{"formula": "tetragonal magnesium germanium phosphide", "sg": "I-42d", "experiment": "MgGeP2 (sphalerite, F-43m): band gap 2.0 eV", "xc": "MS0", "theoretical smallest direct gap [eV]": 2.020}
{"formula": "rhombohedral Bi2 Se6 Sr3", "sg": "R-3m", "case": "uniaxially strained by -0.5% along [1-100]", "xc": "MACE-MPA-0+D3(BJ) (machine-learned potential)", "lowest optical phonon at the zone centre (negative if imaginary) [cm⁻¹]": 26.53}
{"formula": "tetragonal P2 Ru2 Y1", "sg": "I4/mmm", "xc": "TM", "energy of formation [eV per atom]": -1.1}
{"formula": "wurtzite beryllium telluride", "xc": "r²SCAN", "volume [Å³ per atom]": 23}
{"formula": "cubic HfO2", "sg": "Fm-3m", "xc": "GGA-PBEsol", "lowest optical phonon at the zone centre (negative if imaginary) [cm⁻¹]": 248.2}
{"formula": "monoclinic Bi3 Hf1 Hg1 La1", "sg": "P2_1/m", "xc": "r²SCAN", "remark": "without LO-TO splitting", "top optical phonon [cm⁻¹]": 135}
{"formula": "trigonal S1 Sc2", "sg": "P-3m1", "case": "uniaxially strained by +2.4% along [1-100]", "xc": "HSE06", "theoretical band gap [eV]": 0.0}
{"formula": "tetragonal Ag1 Au1 Hf1 Zr1", "sg": "P4mm", "xc": "GGA-PBEsol", "remark": "without LO-TO splitting", "top optical phonon [cm⁻¹]": 196}